AlP (F-43m): theory against experiment

Band gap
- calculated, HSE: 2.27 eV
- calculated, r2SCAN+rVV10: 1.86 eV
- calculated, dielectric-dependent hybrid r2SCAN: 2.58 eV
- experiment: 2.41 eV (zincblende, 300 K, indirect)
- experiment: 2.45 eV (zincblende, 298 K, indirect)
- experiment: 2.49 eV (300 K, indirect)

Lattice thermal conductivity at 300 K
- calculated, Boltzmann equation in PET-MAD, on a structure that the potential relaxed and DFT didn't, by the Boltzmann equation in a learned potential: 111.8 W/(m K)
- experiment: 0.9 W/(cm K), or 90 W/(m K) (thermal conductivity, zincblende)
- experiment: 92 W/(m K) (thermal conductivity, cubic)